[r2SCAN, from the optical spectrum] CoIrB2 (Pmc2_1): plasma frequency of the Drude term = 1.71 eV
[r2SCAN+rVV10] ThP (Fm-3m): magnetic moment per atom = 0.00 μB/atom
[r2SCAN+rVV10] Al2SeS4 (I4/m): static relative permittivity = 21.6
[DFT (r2SCAN)] LiSr2Be(B2O5)(BO3) (P2_1/c): magnetic moment per atom = 0.00 μB/atom
[r2SCAN+rVV10] Li3CuSn (R3m): mass per unit volume = 4.29 g/cm3, energy relative to competing phases = 52 meV atom⁻¹, cohesive energy of the solid = 2.78 eV/atom, DOS(EF) = 0.23 per eV per atom
[DFT (r2SCAN)] La3Mg2Ag3Cd (Amm2), (131) surface: surface energy per unit area = 0.86 J/m2
[PBEsol with the coupling to phonons] CuAlSi (F-43m): linear specific heat coefficient = 2.19 mJ/(mol K²)
[r2SCAN+rVV10] S3Br2 (P2/c): magnetic moment per atom = 0.00 μB/atom